formula & case & method & remark & E_bulk(parent crystal, same strain) − E_bulk(monoclinic P21/c, unstrained) [meV per cation] \\
\hline
unsupported 5-cation-layer Hf0.5Zr0.5O2 (111) slab cleaved from the centrosymmetric orthorhombic Pbcn phase & indexing cell: 4.9 × 5.7 × 5.2 Å, cation order: alternating Hf/Zr planes, biaxial strain: -1.5%, adsorbates: none & r²SCAN+rVV10 & not checked against measurements & 146.1 \\